Simulation summary

Zn4SeS3 (P-43m), Ga substituting for Zn, 1 in 16
functional: GGA-PBEsol
cell spin magnetic moment: 0.926 μ_B
largest local magnetic moment (spin contribution): 0.175 μ_B

In2Ga6Te3Se5 (P3m1), Sn substituting for Ga (site 1 of 6), 5.56% Sn
functional: PBE+rVV10L
remark: doubtful
cell spin magnetic moment: 0.334 μ_B
largest local magnetic moment (spin contribution): 0.046 μ_B